Simulation summary

[RPBE on r2SCAN geometries] NbN (P-6m2), Cd migration by the vacancy mechanism, on N's site, paired with a vacancy of N, rich limits set by the pure elements or spontaneous vacancies, ignoring other compounds (remark: the same calculation in r2SCAN missed its lab check; an upper bound; a structure wasn't relaxed in its final electronic state; diffusion in real samples may be far faster): diffusion activation energy at the equilibrium vacancy concentration under Nb-rich conditions = 3.80 eV, diffusion activation energy at the equilibrium vacancy concentration under N-rich conditions = 5.71 eV
[RPBE on r2SCAN geometries] Zr (P63/mmc), Cr migration by the vacancy mechanism, on Zr's site, paired with a vacancy of Zr (remark: the same calculation in r2SCAN missed its lab check on differences between solutes): Q with thermal equilibrium vacancies = 2.79 eV, activation energy for diffusion with a frozen-in vacancy concentration = 0.74 eV
[r²SCAN] palladium silicide (Pd2Si) (P-62m), vacancy-mediated migration of Ni, Pd-substitutional, in a pair with V_Pd, rich limits at Δμi = 0 or zero vacancy formation energy, whichever is reached first, without other compounds (remark: this method missed its lab check; diffusion in real samples may be far faster): diffusion activation energy at the equilibrium vacancy concentration under Pd-rich conditions = 2.66 eV, diffusion activation energy at the equilibrium vacancy concentration under Si-rich conditions = 1.62 eV
[optB86b-vdW on r2SCAN geometries] MoN (Pnma), Bi migration by the vacancy mechanism, on Mo's site, paired with a vacancy of Mo, axes b < c < a, rich limits set by the pure elements or spontaneous vacancies, ignoring other compounds (remark: the same calculation in r2SCAN missed its lab check; the perfect host can distort, which makes this less sure; a structure wasn't relaxed in its final electronic state; diffusion in real samples may be far faster): diffusion activation energy at the equilibrium vacancy concentration under Mo-rich conditions = 3.08 eV, diffusion activation energy at the equilibrium vacancy concentration under N-rich conditions = 2.01 eV
[r²SCAN] titanium nitride (TiN) (Fm-3m), vacancy-mediated migration of Bi, N-substitutional, in a pair with V_N, rich limits at Δμi = 0 or zero vacancy formation energy, whichever is reached first, without other compounds (remark: this method missed its lab check; diffusion in real samples may be far faster): diffusion activation energy at the equilibrium vacancy concentration under Ti-rich conditions = 2.70 eV, diffusion activation energy at the equilibrium vacancy concentration under N-rich conditions = 4.92 eV
[r²SCAN] ditungsten carbide (W2C) (P-31m), vacancy-mediated migration of La, W-substitutional, in a pair with V_W, rich limits at Δμi = 0 or zero vacancy formation energy, whichever is reached first, without other compounds (remark: this method missed its lab check; diffusion in real samples may be far faster): diffusion activation energy at the equilibrium vacancy concentration under W-rich conditions = 3.39 eV, diffusion activation energy at the equilibrium vacancy concentration under C-rich conditions = 3.35 eV
[RPBE on r2SCAN geometries] Nb2N (P-31m), Hf migration by the vacancy mechanism, on Nb's site, paired with a vacancy of Nb, rich limits set by the pure elements or spontaneous vacancies, ignoring other compounds (remark: the same calculation in r2SCAN missed its lab check; diffusion in real samples may be far faster): diffusion activation energy at the equilibrium vacancy concentration under Nb-rich conditions = 5.64 eV, diffusion activation energy at the equilibrium vacancy concentration under N-rich conditions = 4.43 eV
[r²SCAN] Au (Fm-3m), Hf migration by the vacancy mechanism, on Au's site, paired with a vacancy of Au (remark: this method missed its lab check on differences between solutes): Q with thermal equilibrium vacancies = 1.80 eV, activation energy for diffusion with a frozen-in vacancy concentration = 1.37 eV
[optB86b-vdW on r2SCAN geometries] Nb4N3 (I4/mmm), vacancy-mediated migration of Li, Nb-substitutional, in a pair with V_Nb, rich limits at Δμi = 0 or zero vacancy formation energy, whichever is reached first, without other compounds (remark: the same calculation in r2SCAN missed its lab check; diffusion in real samples may be far faster): diffusion activation energy at the equilibrium vacancy concentration under Nb-rich conditions = 5.45 eV, diffusion activation energy at the equilibrium vacancy concentration under N-rich conditions = 3.44 eV
[r²SCAN] Re (P63/mmc), Li migration by the vacancy mechanism, on Re's site, paired with a vacancy of Re (remark: this method missed its lab check on differences between solutes): Q with thermal equilibrium vacancies = 4.78 eV, activation energy for diffusion with a frozen-in vacancy concentration = 1.53 eV
[optB86b-vdW on r2SCAN geometries] niobium disilicide (NbSi2) (P6222), Si vacancy hopping, self-diffusion, μ limits set by elemental reference phases or by vacancy formation energy reaching zero, no competing compounds included (remark: the same calculation in r2SCAN missed its lab check; diffusion in real samples may be far faster): diffusion activation energy at the equilibrium vacancy concentration under Nb-rich conditions = 2.29 eV, diffusion activation energy at the equilibrium vacancy concentration under Si-rich conditions = 3.08 eV
[PBEsol on r2SCAN geometries] Os (P63/mmc), Pd migration by the vacancy mechanism, on Os's site, paired with a vacancy of Os (remark: the same calculation in r2SCAN missed its lab check on differences between solutes): Q with thermal equilibrium vacancies = 6.35 eV, activation energy for diffusion with a frozen-in vacancy concentration = 2.87 eV